When Au_i at the 30° Shockley partial in Si (space group Fd$\bar{3}$m) (Burgers vector 1/6⟨112⟩, line along ⟨110⟩, glide plane (111), core structure: glide set, with its core atoms paired along the line, one defect per 15.4 Å of line) is calculated with DFT (r2SCAN), the distance from Au to its nearest atom (in the bulk, charge +1) is 2.45 Å and the Löwdin charge of Au (in the bulk, charge +1) is 0.77 e.
When Au substituting for Ti at the unstable stacking fault for 1/3[$\bar{1}$2$\bar{1}$0] slip on (10$\bar{1}$0) in Ti (space group P6$_{3}$/mmc) is calculated with DFT (r2SCAN) (remark: this method probably overstates the magnetism), the distance from Au to its nearest atom (on the site nearest the fault plane) is 2.636 Å and the distance from Au to its nearest atom (far from the fault) is 2.861 Å.